Ge3Si3N8 (P3), Sn substituting for Ge (site 1 of 2), 1 in 6
functional: r²SCAN
remark: doubtful
substitution energy: 1.41 eV

In2 Na2 S6 Si1 (Cc), iodine substitutional on sulfur (site 1 of 6), 1 in 24
functional: PET-OMat-S+D3(BJ) (machine-learned potential)
substitution energy: 0.57 eV

Ag1 Pt9 V2 (P4/mmm), gold substitutional on platinum (site 1 of 4), 1 in 18
functional: MACE-MPA-0 (machine-learned potential)
substitution energy: 0.13 eV

SnGe11 (R3), As substituting for Ge (site 2 of 7), 1 in 44
functional: N12
remark: doubtful: it includes the strain energy of another functional's geometry
substitution energy: 0.43 eV

orthorhombic MgGeN₂, titanium substitutional on germanium, 1 in 8
functional: LDA
remark: doubtful: it includes the strain energy of another functional's geometry
substitution energy: -2.54 eV

In3 Ni2 (P-3m1), copper substitutional on indium (11-fold site), 1 in 18
functional: MACE-MPA-0 (machine-learned potential)
substitution energy: 0.49 eV

N4 Ti2 Zr1 (Cmcm), gallium substitutional on titanium, 1 in 12
functional: HSE06
substitution energy: 5.36 eV

BaAu3Ge (C2/m), Ag substituting for Au (4-fold site), 1 in 18
functional: r²SCAN
substitution energy: 0.27 eV

Ni2 Pd1 Si3 (P4mm), antimony substitutional on silicon (site 1 of 6), 1 in 24
functional: HSE06
remark: doubtful: it includes the strain energy of another functional's geometry
substitution energy: 1.92 eV

C2 Ca1 Co1 Fe1 (I-4m2), zirconium substitutional on calcium, 1 in 5
functional: TM
remark: doubtful: it includes the strain energy of another functional's geometry
substitution energy: 0.24 eV

Cd2 S2 Se1 Zn1 (R3), phosphorus substitutional on selenium (next to 4 Cd), 1 in 4
functional: r2SCAN+SOC
remark: doubtful: it includes the strain energy of another functional's geometry
substitution energy: 2.31 eV

ordered Sn₀.₅Ge₀.₅O₂ (Cmmm), iron substitutional on germanium, 1 in 8
functional: r²SCAN
substitution energy: 1.78 eV

cubic perovskite CsCdF3 (Pm-3m), Al substituting for Cd, 1 in 7
functional: HSE06
remark: doubtful: it includes the strain energy of another functional's geometry
substitution energy: -2.67 eV

B4 Y1 (P4/mbm), tellurium substitutional on boron (site 2 of 3), 1 in 32
functional: r²SCAN
substitution energy: 5.48 eV

Ba1 Cr1 S2 (P4/nmm), yttrium substitutional on barium, 1 in 8
functional: PET-OMat-S (machine-learned potential)
substitution energy: 0.94 eV

Bi1 O6 V1 Zn2 (P-1), titanium substitutional on bismuth, 1 in 4
functional: r2SCAN+rVV10
substitution energy: -3.41 eV

rhombohedral BiFeO₃, chromium substitutional on bismuth, 1 in 8
functional: r²SCAN
substitution energy: -1.26 eV

In4Ga4P3As5 (P3m1), Se substituting for P (next to 3 Ga and 1 In), 1 in 9
functional: HSE06
substitution energy: 0.24 eV

ordered HfSn₀.₅Ge₀.₅O₄ (Pm), nitrogen substitutional on oxygen (site 5 of 8), 1 in 16
functional: r²SCAN
substitution energy: 5.38 eV

ordered AgCd₀.₅Zn₁.₅GaS₄ (P1), tellurium substitutional on sulfur (site 2 of 8), 1 in 16
functional: r²SCAN
substitution energy: 1.05 eV

CsCl-type IrAl, magnesium substitutional on aluminum, 1 in 16
functional: OFR2
substitution energy: 0.23 eV

Fe9CoPt2 (P4/mmm), Zn substituting for Fe (site 1 of 4), 1 in 18
functional: PET-OMat-S (machine-learned potential)
substitution energy: -0.17 eV

Sr2MgRh4As3 (C222), Al substituting for As (4-fold site), 1 in 9
functional: MACE-MPA-0 (machine-learned potential)
substitution energy: 0.29 eV

Ca1 K2 O4 Sn1 (P2/m), fluorine substitutional on oxygen (next to 1 Ca and 2 Sn), 1 in 16
functional: SevenNet-0 (machine-learned potential)
substitution energy: -1.23 eV

ordered Mg₀.₅Zn₀.₅Ag (Fm-3m), cadmium substitutional on magnesium, 1 in 8
functional: PBEsol
substitution energy: 0.56 eV

In1 Ni1 Sn1 (F-43m), copper substitutional on nickel, 1 in 8
functional: LDA
remark: doubtful: it includes the strain energy of another functional's geometry
substitution energy: 0.61 eV

Ge2 Sn1 (I4₁/amd), indium substitutional on tin, 1 in 10
functional: N12
remark: doubtful: it includes the strain energy of another functional's geometry
substitution energy: 0.52 eV

Mn1 P1 S3 (C2/m), tin substitutional on manganese, 1 in 6
functional: MACE-MPA-0 (machine-learned potential)
remark: doubtful: it includes the strain energy of another functional's geometry
substitution energy: 0.82 eV

beta-Ga₂Se₃, indium substitutional on gallium (site 2 of 2), 1 in 12
functional: PBEsol
substitution energy: 0.24 eV

Cs2Rb2HgBi2 (R-3m), Sn substituting for Bi, 1 in 8
functional: HSE06
substitution energy: 1.22 eV

ordered Cd₀.₂₅Hg₀.₂₅Zn₀.₅Te (Cm), bismuth substitutional on mercury, 1 in 4
functional: r²SCAN
substitution energy: 1.47 eV

Au2 Ca1 In1 (Fm-3m), mercury substitutional on gold, 1 in 16
functional: HSE06
substitution energy: 0.33 eV